Task: estimate the SG4 result for SrAlSi2 (P-3m1) (on the lattice of LaAlSi2) (remark: doubtful: this method may have relaxed the cell to another structure than the given one).
Answer: mean density of states in a window of roughly ±0.2 eV centred on E_F 0.312 states/eV per atom

Q: What does hybrid DFT (HSE06) give for HfAuLi₂ (F4̄3m) (same cell size and shape as HfAuZn₂)?
A: The mean density of states in a window of roughly ±0.2 eV centred on E_F is 1.157 states/eV per atom and the average v_F is 1.919 10⁵ m/s.